formula  functional  remark  result
ErZn12 deposited on CdZnTe2(001)  r²SCAN with HSE06 band edges  this method failed its lab check; 4f levels left out  n-type Schottky barrier 0.53 eV; p-type Schottky barrier 0.95 eV
Pm-3m HoHg(100)/P4/nmm WO3(001) stack  r²SCAN+rVV10 with HSE06 band edges  this method failed a lab check: a barrier's change between two metals on one substrate; 4f levels left out  n-type Schottky barrier -1.03 eV; p-type Schottky barrier 2.70 eV
Ga(010)/GaN(10−10) stack  r²SCAN+rVV10 with HSE06 band edges  -  n-type Schottky barrier 1.22 eV
Ta2Co deposited on ZnTe(001)  r²SCAN with HSE06 band edges  this method failed its lab check  n-type Schottky barrier 1.48 eV; p-type Schottky barrier 0.47 eV
Pm-3m ScAl3(110)/I-42d CuInS2(110) stack  r²SCAN+rVV10 with HSE06 band edges  this method failed a lab check: a barrier's change between two metals on one substrate  n-type Schottky barrier 0.01 eV; p-type Schottky barrier 1.17 eV
I4/mcm Hf2Si(211)/R-3m Ba2NF(10-14) stack  r²SCAN+rVV10 with HSE06 band edges  this method failed a lab check: a barrier's change between two metals on one substrate  n-type Schottky barrier 0.03 eV; p-type Schottky barrier 1.81 eV
Pm-3m YZn(110)/Pnma CaSc2O4(101) stack  r²SCAN+rVV10 with HSE06 band edges  this method failed a lab check: a barrier's change between two metals on one substrate  n-type Schottky barrier 0.78 eV; p-type Schottky barrier 4.42 eV
Pt(111) on BaWO4(101) (scheelite structure)  r²SCAN+rVV10 with HSE06 band edges  -  n-type Schottky barrier 3.62 eV